With r²SCAN, we obtain for the C-P pair (C(N)–P(Si)) in β-Si3N4 (defect charge 0, C1 point symmetry) a C–P bond length at the defect of 1.661 angstrom and a total spin magnetic moment of 0 μ_B.